First-principles data

Calculations on CrO$_7$SbY$_2$ in Imma with r²SCAN+U and HSE06 yield a maximum polar LO phonon wavenumber of 784 cm-1.